At the r2SCAN+U+rVV10 level, niahite (NH4MnPO4·H2O) shows a Bader volume averaged over N sites of 16.6 Å^3, a Bader volume averaged over H sites of 2.3 Å^3, a Bader volume averaged over Mn sites of 10.1 Å^3, a Bader volume averaged over P sites of 2.8 Å^3 and a Bader volume averaged over O sites of 15.6 Å^3.
According to HSE06 hybrid DFT, RhLaTe (P3m1, #156) has a calculated SOC-corrected band gap of 0.00 eV.
According to r2SCAN meta-GGA, TiHfN (P3m1, #156) has a magnetisation μ0M of 0.069 T and an electron spin polarisation at εF of -19 %.
At the r2SCAN meta-GGA level, Li4IrO5 (I4/m) shows an E(VB) − E(VB−1) in the spin channel of the valence-band maximum of 0.00 eV.
According to r2SCAN meta-GGA, SnTi3Hf2 (Fmmm, #69) has a calculated VBM–CBM gap of 0.00 eV.
According to HSE06 hybrid DFT, C2H7GdO8S (P-1, #2) has a calculated lowest direct bandgap of 6.80 eV.
At the r2SCAN meta-GGA level, ScYB12 (P4/mmm, #123) shows a R at λ = 450 nm of 31 %, a R at λ = 550 nm of 27 %, a R at λ = 633 nm of 14 % and a R at λ = 650 nm of 12 %.
At the r2SCAN meta-GGA level, EuCaH2Cl2 (P4mm, #99) shows a minimum calcium–hydrogen bond distance d_min of 2.36 Å, a minimum europium–hydrogen bond distance d_min of 2.41 Å, a minimum calcium–chlorine bond distance d_min of 2.96 Å and a minimum europium–chlorine bond distance d_min of 2.98 Å.